Simulation summary

We ran r2SCAN on Sc$_3$Y$_5$ [P4mm, No. 99] and found that its resistivity × MFP, worst axis is 199 ×10⁻¹⁶ Ω m².
When NpBr$_2$Cl$_3$ [Imm2, No. 44] is calculated with r²SCAN+rVV10, the electron density-of-states effective mass is 8.3 m_0, the electron effective density of states (Nc) at room temperature is 6e+20 cm⁻³, the energy offset of the next same-spin conduction band is 0.16 eV, the hole effective mass is 11 m_0, the hole DOS mass m$_{dh}$ is 13 m_0 and the N$_V$ (300 K) is 1.2e+21 cm⁻³.
When ZrTiF6 [R-3m] is calculated with r²SCAN+U, the electron eff. mass (ab plane) is 2.1 m_0 and the effective mass of electrons along the crystallographic c axis is 2.4 m_0.
We ran r2SCAN on Sc$_2$MnNa$_2$S$_6$ [C2/m, No. 12] and found that its J$_s$ is 0.15 T.
We ran r2SCAN on AlGa$_4$Cu$_3$Y$_2$ [P$\bar{4}$m2, No. 115] and found that its d$_{NN}$(Cu–Ga) is 2.35 angstrom, its d$_{NN}$(Ga–Al) is 2.53 angstrom and its d$_{NN}$(Y–Ga) is 3.09 angstrom.
We ran r2SCAN on Y2CuIn8 [P4/mmm] (remark: metallic, and in good metals electrons carry most of the heat) and found that its Pugh ratio (K/G) is 2.67, its speed of sound (longitudinal) is 3.55 km s⁻¹, its transverse sound velocity is 1.78 km s⁻¹, its average sound velocity is 1.99 km s⁻¹, its T$_D$ is 207 K and its κ$_{ph}$,min is 0.48 W m-1 K-1.
When ZrAg$_3$TlSe$_4$ [P$\bar{4}$3m, No. 215] is calculated with r²SCAN+rVV10, the computed minimum vertical band gap in the presence of SOC is 2.42 eV.
When InLaBa [P4/nmm, No. 129] is calculated with r2SCAN, the cell volume per atom is 41.2 Å³ per atom.